DFT results

BaSrBiZnO6 in F-43m by DFT (r2SCAN) → mass density 7.15 g cm⁻³, ΔE vs. competing phases 105 meV atom⁻¹, E_coh per atom 4.34 eV/atom, density of states at the Fermi level 0.55 per eV per atom
Li2BeZnAs2 in I-42d by DFT (r2SCAN) → mass density 4.20 g cm⁻³, E_coh per atom 2.92 eV/atom
MgHf₃B₄C₂ in R3̄m, No. 166 by DFT-PBEsol → mass density 9.65 g cm⁻³, ΔE vs. competing phases 142 meV atom⁻¹, density of states at the Fermi level 0.16 per eV per atom
BeSiP2 in Pca21 by DFT (r2SCAN) → mass density 2.46 g cm⁻³, ΔE vs. competing phases -148 meV atom⁻¹, E_coh per atom 4.26 eV/atom
LiGaGeSe4 in I-4 by r²SCAN+rVV10 → mass density 4.55 g cm⁻³, ΔE vs. competing phases 1 meV atom⁻¹, E_coh per atom 3.51 eV/atom
Ag2MgGeTe4 in R-3m by r²SCAN+rVV10 → mass density 6.83 g cm⁻³, ΔE vs. competing phases 82 meV atom⁻¹, E_coh per atom 3.01 eV/atom, density of states at the Fermi level 0.61 per eV per atom
Zr₇TiN₈ in Fm3̄m, No. 225 by DFT (r2SCAN) → mass density 7.04 g cm⁻³, ΔE vs. competing phases 39 meV atom⁻¹, E_coh per atom 7.08 eV/atom, density of states at the Fermi level 0.33 per eV per atom
Pd₃CuZn₅ in C2/m, No. 12, non-spin-polarized by DFT (r2SCAN) → mass density 9.57 g cm⁻³, E_coh per atom 3.03 eV/atom, density of states at the Fermi level 0.366 per eV per atom
Li₄CuAgSb₂ in P2/m, No. 10 by r²SCAN+rVV10 → mass density 4.92 g cm⁻³, ΔE vs. competing phases 33 meV atom⁻¹, E_coh per atom 2.89 eV/atom, density of states at the Fermi level 0.08 per eV per atom
Ti₂Ag₃CO₂ in R3̄m, No. 166 by DFT-PBEsol → mass density 7.54 g cm⁻³, ΔE vs. competing phases 199 meV atom⁻¹, density of states at the Fermi level 0.24 per eV per atom
In₇Te in Fm3̄m, No. 225 by DFT (r2SCAN) → mass density 6.91 g cm⁻³, ΔE vs. competing phases 98 meV atom⁻¹, E_coh per atom 2.40 eV/atom, density of states at the Fermi level 0.38 per eV per atom
PbP2S6 in Fdd2 by r²SCAN+rVV10 → mass density 3.45 g cm⁻³, ΔE vs. competing phases 61 meV atom⁻¹, E_coh per atom 3.51 eV/atom
Sc₃ZnO in Pm3̄m, No. 221 by DFT (r2SCAN) → mass density 4.37 g cm⁻³, ΔE vs. competing phases -53 meV atom⁻¹, E_coh per atom 4.80 eV/atom, density of states at the Fermi level 0.42 per eV per atom
Ca₂YC₆ in Immm, No. 71 by DFT (r2SCAN) → mass density 2.97 g cm⁻³, ΔE vs. competing phases 83 meV atom⁻¹, E_coh per atom 6.21 eV/atom, density of states at the Fermi level 0.14 per eV per atom
SrWON₂ in Cc, No. 9 by rev-vdW-DF2 → mass density 8.12 g cm⁻³, ΔE vs. competing phases 5 meV atom⁻¹
TiTaRe2 in Fm-3m by DFT (r2SCAN) → mass density 16.00 g cm⁻³, ΔE vs. competing phases -8 meV atom⁻¹, E_coh per atom 7.44 eV/atom, density of states at the Fermi level 0.49 per eV per atom